DFT results

Q: What does r²SCAN molecular dynamics give for one impact of a neutral 50 eV Ar atom on Si-CH$_3$-capped amorphous SiO$_2$ with 4.1 groups per nm² (incident along the normal, on a line that passes 0.98 Å from H 1.2 Å above the top and 1.54 Å from H 1.4 Å above the top, slab at 0 K) (remark: not checked against measurements; the total energy wasn't well conserved; the slab is thin for this impact; one trajectory, not a mean; a learned potential made the glass)?
A: The kinetic energy of the transmitted Ar is 3.04 eV and the share of its energy that the transmitted Ar keeps is 6.1 %.